ωB97X-D3(BJ) gives the transition state of the gas-phase reaction Mo(N(CH3)2)4 + cyclo[NHSiH2NHSiH2] → Mo(cyclo[NSiH2NHSiH2])(N(CH3)2)3 + HN(CH3)2 (singlet path; second reactant: a molecular model of a silazane ring of two Si; surface modeled: silicon nitride) a H···N separation in the nascent bond of 1.33 Å and a Mayer bond order of the incipient H···N bond of 0.38.
ωB97X-D3(BJ) gives the reactant complex of the gas-phase protolysis Ir(Me-amd)(CO)2 + HCl → IrCl(CO)2 + HMe-amd (singlet; HMe-amd: N,N'-dimethylacetamidine, Me-amd: N,N'-dimethylacetamidinate) a separation of the hydrogen and nitrogen atoms between which the reaction forms a bond of 2.83 Å and a Mayer bond order of the H–N bond formed in the reaction of 0.00.